Simulation summary

Q: What does HISS give for rhombohedral KNa2Ag3SbP [R3m]?
A: The mean atomic volume is 25.9 Å^3/atom.

Task: estimate the r²SCAN result for orthorhombic Ga5N3O3 [Pmm2].
Answer: ⟨ε∞⟩ 4.281 and static refractive index n(0) averaged over directions 2.069

Q: What does HSE give for HfZrN2O [I4mm]?
A: The calculated bandgap energy is 2.85 eV.

Q: What does HSE give for cubic Li6NO5I [F-43m]?
A: The me* is 0.94 m₀.